Simulation summary

Q: What does WC give for Ti2NbSb in Ama2, no. 40 (-2.25% biaxial strain parallel to (001), zero out-of-plane strain)?
A: The D(E) averaged from about 0.2 eV below to about 0.2 eV above E_F is 1.315 states/eV per atom.

Task: estimate the r2SCAN result for ordered Ba0.5Sr0.5Ta0.5Nb0.5O3 in F-43m, no. 216.
Answer: D(E) averaged from about 0.2 eV below to about 0.2 eV above E_F 0.264 states/eV per atom

Q: What does r2SCAN give for Sc4BAs2 in I4/mmm, no. 139?
A: The formation energy is -0.96 eV atom⁻¹.

Task: estimate the PBEsol result for Pb2ZrTiO6 in Pmm2 (+1.5% biaxial strain in the (001) plane) (remark: doubtful).
Answer: reciprocal of the direction-averaged inverse hole effective mass 0.541 m_0

Q: What does r2SCAN give for PdPtSi2 in P4mm, no. 99 (-1% uniaxial deformation along [100])?
A: The average volume per atom is 14.3 Å³ per atom.

Q: What does MACE-MPA-0+D3(BJ) (machine-learned potential) give for LaAuO2 in P2/c, no. 13?
A: The formation energy is -2.27 eV atom⁻¹.

Q: What does r2SCAN give for Zn2TiO4 in P4322 (+1.5% biaxial strain in the (001) plane)?
A: The CBM effective mass is 1.66 m_0.

Task: estimate the HSE06 result for Mg6SSeTe4 in P3m1, no. 156 (+2.25% shear deformation between [0001] and [11-20]).
Answer: ⟨d_NN⟩ 2.654 Å, shortest Se–X distance (X in the first shell) 2.563 Å and maximum first-shell Se–neighbour separation r_max 2.644 Å